| Compound | Symmetry | Case | Functional | Remark | Result |
|---|---|---|---|---|---|
| Ta vacancy in a stack of amorphous Al2O3 between TaN(001) electrodes with 4.8 more O per nm² | - | outermost electrode layer at interface 1, site coordinated by 5 N + 1 O, 8.0×10¹³ cm⁻² | PBEsol | one site in one model; only its sign was checked against measurements | shift in electron barrier height (positive if the EWF increases) 0.25 eV |
| molybdenum disilicide (MoSi$_2$) | I4/mmm | C11b structure, (110)[1$\bar{1}$1] shear, all other stress components relaxed | r2SCAN | - | normal strain ε$_n$ across the shear plane at γ = 21% 3.0 %; normal strain ε$_n$ across the shear plane at γ = 24.5% 3.8 %; normal strain ε$_n$ across the shear plane at γ = 28% 4.8 %; normal strain ε$_n$ across the shear plane at γ = 31.5% 5.7 % |